## Al6Ag2Fe3Mn (I4mm, no. 107)
GGA-PBEsol results
mixing energy relative to Fe2AgAl3 and Mn2AgAl3 in the P4/mmm structure: 1.788 meV/atom
VRH Poisson's ratio: 0.279
longitudinal sound velocity vl (polycrystalline): 6.229 km/s
S-wave velocity of the polycrystalline material: 3.448 km/s
θD from the mean sound velocity: 484.9 K